Calculated properties

| compound | space group | system | theory | calculated band gap [eV] |
|---|---|---|---|---|
| NbWRuNi5 | Pmm2 | -1% biaxial strain in the (001) plane | r²SCAN | 0.0 |